{"compound": "Fm-3m LaSb(100) on P42/mnm MnF2(110)", "method": "r²SCAN+rVV10", "shortest distance across [Å]": 2.38, "interface dipole [eV]": -0.65}
{"compound": "orthorhombic ScGe (111)/trigonal ZrSe2 (0001) stack", "method": "r²SCAN+rVV10", "shortest distance across [Å]": 2.69, "interface dipole [eV]": -1.07}
{"compound": "fcc Cu (100)/trigonal PtS2 (0001) stack", "method": "r²SCAN+rVV10", "shortest distance across [Å]": 2.22, "interface dipole [eV]": -0.69}
{"compound": "cubic VN (100)/hexagonal WSe2 (0001) stack", "method": "r²SCAN+rVV10", "shortest distance across [Å]": 3.07, "interface dipole [eV]": -0.23}
{"compound": "R-3m PtTe(0001) on R-3 CaPdF6(01-12)", "method": "r²SCAN+rVV10", "shortest distance across [Å]": 2.55, "interface dipole [eV]": -1.59}
{"compound": "orthorhombic Cu2GeTe3 (010)/rhombohedral Al4C3 (0001) stack", "method": "r²SCAN+rVV10", "shortest distance across [Å]": 2.09, "interface dipole [eV]": 0.74}
{"compound": "P4/nmm HfSiS(001) on I-42d AgGaS2(103)", "method": "r²SCAN+rVV10", "shortest distance across [Å]": 2.35, "interface dipole [eV]": -0.43}
{"compound": "Pnma MoGe2(001) on P-4m2 HgCdTe2(100) [zincblende (110)]", "method": "r²SCAN+rVV10", "shortest distance across [Å]": 2.68, "interface dipole [eV]": -0.14}
{"compound": "cubic TiRu (111)/hexagonal Na3P (0001) stack", "method": "r²SCAN+rVV10", "shortest distance across [Å]": 2.33, "interface dipole [eV]": 2.77}
{"compound": "hexagonal NdGa2 (10-11)/β-FeSi2 (110) stack", "method": "r²SCAN+rVV10", "shortest distance across [Å]": 2.44, "interface dipole [eV]": -0.95}
{"compound": "Fm-3m VH2(111) on P3121 GeO2(10-11)", "method": "r²SCAN+rVV10", "shortest distance across [Å]": 1.76}
{"compound": "P-62m TaN(10-11) on Pnma BaCO3(101)", "method": "r²SCAN+rVV10", "shortest distance across [Å]": 2.15, "interface dipole [eV]": 2.37}
{"compound": "monoclinic Ni5Ge3 (100)/cubic GaN (100) stack", "method": "r²SCAN+rVV10", "shortest distance across [Å]": 1.90, "interface dipole [eV]": -2.40}
{"compound": "hexagonal Nb4AlC3 (0001)/hexagonal GdInO3 (11-20) stack", "method": "r²SCAN+rVV10", "shortest distance across [Å]": 2.08, "interface dipole [eV]": 1.10}
{"compound": "delafossite PtCoO2 (0001)/β-Ba2TiO4 (001) stack", "method": "r²SCAN+rVV10", "shortest distance across [Å]": 2.03, "interface dipole [eV]": 2.31}
{"compound": "Fm-3m CoSi2(110) on R3m GeTe(11-20)", "method": "r²SCAN+rVV10", "shortest distance across [Å]": 2.28, "interface dipole [eV]": 0.33}
{"compound": "hexagonal Ti2AlC (0001)/L10 MnPt (110) stack", "method": "r²SCAN+rVV10", "shortest distance across [Å]": 2.60}
{"compound": "monoclinic Nb6C5 (11-1)/trigonal Te (10-10) stack", "method": "r²SCAN+rVV10", "shortest distance across [Å]": 2.74, "interface dipole [eV]": -0.89}
{"compound": "rhombohedral Ti2O3 (0001)/rhombohedral KNdTe2 (10-14) stack", "method": "r²SCAN+rVV10", "shortest distance across [Å]": 2.39, "interface dipole [eV]": 0.09}
{"compound": "cubic ScPt3 (110)/γ-AgI (110) stack", "method": "r²SCAN+rVV10", "shortest distance across [Å]": 2.65, "interface dipole [eV]": -0.51}
{"compound": "Pm-3m Ni3Si(110) on P63/m Si3N4(10-10)", "method": "r²SCAN+rVV10", "shortest distance across [Å]": 1.89, "interface dipole [eV]": -0.50}
{"compound": "cubic Fe (110)/cubic AlP (110) stack", "method": "r²SCAN+rVV10", "shortest distance across [Å]": 2.31, "interface dipole [eV]": 0.60}
{"compound": "tetragonal Mo5Si3 (110)/cubic CdS (110) stack", "method": "r²SCAN+rVV10", "shortest distance across [Å]": 2.22, "interface dipole [eV]": -0.13}
{"compound": "P6/mmm NbAu2(10-10) on Pnma SnSe(100)", "method": "r²SCAN+rVV10", "shortest distance across [Å]": 2.54, "interface dipole [eV]": 0.48}
{"compound": "Cmcm CaAg(010) on P2/c MgWO4(010)", "method": "r²SCAN+rVV10", "shortest distance across [Å]": 2.25, "interface dipole [eV]": -0.64}
{"compound": "F-43m InAs(100) on Fd-3m Si(100)", "method": "r²SCAN+rVV10", "shortest distance across [Å]": 2.33, "interface dipole [eV]": 0.65}
{"compound": "Fm-3m Al(111) on P21/m V2O5(001)", "method": "r²SCAN+rVV10", "shortest distance across [Å]": 1.76, "interface dipole [eV]": -3.13}
{"compound": "hexagonal MoC (11-20)/monoclinic Nb2O5 (100) stack", "method": "r²SCAN+rVV10", "shortest distance across [Å]": 2.04, "interface dipole [eV]": -0.72}
{"compound": "I41/amd Mo2N(001) on Pnnm In4Se3(010)", "method": "r²SCAN+rVV10", "shortest distance across [Å]": 2.73, "interface dipole [eV]": -0.35}
{"compound": "orthorhombic LaYO3 (100)/cubic Y3Al5O12 (110) stack", "method": "r²SCAN+rVV10", "shortest distance across [Å]": 1.75}
{"compound": "trigonal SiO2 (01-11)/cubic C (110) stack", "method": "r²SCAN+rVV10", "shortest distance across [Å]": 1.41}
{"compound": "orthorhombic Pd2B (010)/tetragonal BaSrTi2O6 (100) [perovskite (110)] stack", "method": "r²SCAN+rVV10", "shortest distance across [Å]": 2.14, "interface dipole [eV]": 0.60}